Calculations on MnTiO4 (P21/c, #14) with r2SCAN+U yield a calculated band gap of 1.4 eV.

Calculations on tetragonal barium titanate with HSE yield a calculated band gap of 3.3 eV. Measurements on it find a band gap of 3.2 eV (tetragonal).